Simulation summary

Calculations on TaMo5 (space group #10) (uniaxially strained by +2% along [100]) with DFT (PBEsol) (remark: doubtful: it relaxed to a cell whose proportions differ from the given one's by over 8%) yield a lowest ω_opt(Γ) (< 0 if imaginary) of 159.4 cm-1.